When Sr2Pb2HoCu3O8 (P4/mmm, no. 123) is calculated with a test of r2SCAN's magnetic order (no splitting calculated), the HSE06 mean altermagnetic band splitting is 0.000 eV.